First-principles data

[PBE0-D3(BJ)//ωB97X-D3(BJ)] the gas-phase dissociative ionization e⁻ + N2O → NO + N⁺ + 2 e⁻, parent molecule: nitrous oxide: thermochemical threshold at 0 K = 19.81 eV
[ωB97M-V//ωB97X-D3(BJ)] gas-phase dissociative electron attachment e⁻ + AlH2Me → AlH2 + CH3⁻ (remark: not checked against measurements): thermochemical threshold at 0 K = 3.54 eV